* transition state for C penetration into the Pd(100) surface, C coverage 1.6 atoms/nm², between the most stable subsurface sites at depths of up to 2.15 Å and 2.15–4.3 Å: rev-vdW-DF2 greatest distance moved by a host atom 0.37 Å, host-lattice strain energy 0.85 eV
* elementary step Ir(CH3C(O)CC(CH3)O)(C2H4)2* → Ir(C2H4)2* + CH3C(O)CC(CH3)O* over the Ir(211) slab: rev-vdW-DF2 d_TS(Ir-O), breaking bond 2.72 Å, ν_imag of the transition state (magnitude, slab frozen) 135 cm⁻¹, net Bader charge of the adsorbate at the transition state -0.66 e, ΔZPE‡ (forward) -0.04 eV
* polar o-phase (Pca21) HfO2 containing uncompensated O vacancies at a site concentration of 6.25%, stress-free Hf32O60 supercell, uniform polarization switching through the Pbcm phase, oxygen passing through the cation planes: r2SCAN+rVV10 (remark: this method missed its lab check; real films switch at far lower fields) intrinsic coercive field from the maximum slope of the switching path, forward 13.5 MV/cm, intrinsic E_c from the steepest slope of the path (backward) 13.4 MV/cm
* palladium triphosphide (PdP3) (space group Im-3, No. 204), at the r2SCAN equilibrium geometry: r2SCAN + Boltzmann transport with a constant relaxation time (remark: this method missed its lab check on Hall coefficients for a constant mean free path) ordinary Hall effect (OHE) coefficient at 295 K (weak field, negative for electrons) 4.57 ×10⁻¹⁰ m³/C
* diamond cubic Si (space group Fd-3m), Cl on Si's site, net spin 0 μB at charge +1 and 1 μB at charge 0: r²SCAN (remark: the spin is unsure; may be a broken-symmetry spin state; such values missed their lab check) free-to-bound emission linewidth at 0 K (hole capture in charge state 0) 0.07 eV
* low-density amorphous structure of InGaZnO4 at 4.75 grams per cubic centimetre, Ga atom (bonded to 4 O; 2.95 Å from the defect) at an O vacancy holding two H (charge 0; as two H on metals; the missing O was bonded to 1 In, 1 Ga and 1 Zn; nearest metals Ga at 2.0 Å, Zn at 2.2 Å, In at 2.2 Å, Ga at 3.0 Å and Zn at 3.7 Å): r²SCAN (remark: such values missed their lab check; a learned potential made the glass) ⁷¹Ga quadrupole coupling C_Q (eQV_zz/h) -12.3 MHz, asymmetry parameter of the nuclear quadrupole interaction 0.88
* gaseous SnCl4(py), name: tetrachloro(pyridine)tin: binary-encounter-Bethe (BEB) theory on Hartree-Fock orbitals with an ωB97M-V threshold (remark: not checked against measurements) total electron impact ionisation cross-section at 12 eV 0.266 Å², total electron impact ionisation cross-section at 15 eV 3.05 Å², total electron impact ionisation cross-section at 20 eV 8.96 Å², total electron impact ionisation cross-section at 30 eV 17.5 Å², total electron impact ionisation cross-section at 50 eV 24.7 Å², total electron impact ionisation cross-section at 70 eV 26.2 Å²
* pristine (110) facet of W, ordered monolayer of the phosphonic acid C10H6F17O3P (R-PO(OH)2 → RPO3H* + ½ H2, R = 1H,1H,2H,2H-perfluorodecyl), 1-molecule cell, 2.36 molecules/nm²: rev-vdW-DF2 (remark: this kind of calculation missed its lab check) z_max(molecules) − z_max(uncoated surface), excluding H atoms 12.0 Å
* 4H-silicon carbide, complex of the F interstitial and N replacing C, 4H polytype, charge 0, on the C site with 4 Si at 1.89 Å, atom: Si with 1 F at 1.80 Å, 3 C at 1.89 to 1.92 Å and 1 N at 2.02 Å, 1.8 Å from the defect: PBEsol ΔSCF on r2SCAN geometries (remark: such values missed their lab check; the frozen core may make Si's shifts 10 to 20% too large) Si 2p XPS chemical shift vs. the equivalent site in the defect-free crystal 0.85 eV, Si 2p core-level binding energy shift relative to the average over Si sites in the perfect crystal 0.87 eV
* gas-phase reaction WO2Cl2 + HCOOH → WO2(HCOO)Cl + HCl: PW6B95-D3(BJ)//ωB97X-D3(BJ) (remark: the same calculation in ωB97M-V missed its lab check on transition metals' reaction enthalpies) 298 K reaction enthalpy 18.5 kJ mol⁻¹
* amorphous multicomponent oxide with In, Ga and Zn cations in a mole ratio of 3:2:1, O atom (bonded to 1 In and 2 Ga; 3.66 Å from the defect) at an O vacancy (charge 0; the missing O was bonded to 2 In and 1 Ga; nearest metals In at 1.8 Å, In at 2.3 Å, Ga at 2.6 Å, Ga at 3.0 Å and Ga at 3.3 Å): HSE06 on r2SCAN geometries (remark: such values missed their lab check; a learned potential made the glass; it may ionize in a larger cell) ¹⁷O quadrupole coupling C_Q (eQV_zz/h) 5.08 MHz
* amorphous oxide of In and Zn in the atomic ratio 1:2, O atom (bonded to 1 In and 3 Zn; 3.92 Å from the defect) at interstitial H (charge +1; as a hydroxyl; nearest metals Zn at 2.4 Å, Zn at 2.6 Å, Zn at 2.6 Å, Zn at 2.6 Å and Zn at 2.7 Å): HSE06 on r2SCAN geometries (remark: such values missed their lab check; a learned potential made the glass; the structure isn't a minimum in HSE06) ¹⁷O quadrupole coupling C_Q (eQV_zz/h) 3.18 MHz
* the reaction CH3C(CH2)NH* → CH3C(CH2)N* + H* on Ni/Si-terminated NiSi(111): harmonic transition-state theory on optB88-vdW//rev-vdW-DF2 (remark: the same calculation in rev-vdW-DF2 missed its lab check on barriers) log10 of the rate constant of the forward reaction in s⁻¹ at 200 °C -0.7, log10 of the rate constant of the forward reaction in s⁻¹ at 300 °C 1.7, log10 of the rate constant of the forward reaction in s⁻¹ at 400 °C 3.4, log₁₀(k_−1/s⁻¹), reverse step, per site with θ = 1 for each reacting adsorbate, T = 300 °C -0.4
* loss of one O atom from adsorbed CHCO to the Rh(111) surface, leaving CHC* and O*: r2SCAN+rVV10//rev-vdW-DF2 (remark: the same calculation in rev-vdW-DF2 missed its lab check; the slab's lower magnetic state isn't used) activation energy from the adsorbed reactant 1.81 eV
* non-crystalline SiO2 with 4.1 surface OH groups per square nanometer, reaction CH3O3S* + H* → MeSO3H at a full inhibitor layer of methanesulfonic acid (bound by MeSO3H + OH* → CH3SO3* + H2O; 3.4 per nm²), slab cell with a surface area of 1.45 nm²: transition-state theory on rev-vdW-DF2//r2SCAN+rVV10 (remark: r2SCAN+rVV10 missed its lab check on layers' densities and losses; one patch of a glass that a learned potential made; the adsorbed product is no minimum; the loss may only thin the layer; the products lie above the transition state; the slab has a lower form) log10 of the site-normalized net reaction rate in s⁻¹ at 150 °C, with competing channels neglected -2.6, log10 of the site-normalized net reaction rate in s⁻¹ at 250 °C, with competing channels neglected 1.4, log10 of the site-normalized net reaction rate in s⁻¹ at 350 °C, with competing channels neglected 4.0, log10 of the site-normalized net reaction rate in s⁻¹ at 450 °C, with competing channels neglected 5.7
* gas-phase dissociative ionization e⁻ + n-C3F7OCH3 → CH3OCFCF2CF3⁺ + F + 2 e⁻, parent molecule: heptafluoropropyl methyl ether: B2GP-PLYP-D3(BJ)//ωB97X-D3(BJ) (remark: this method's mean absolute error is over its lab check's limit) thermochemical threshold at 0 K 12.47 eV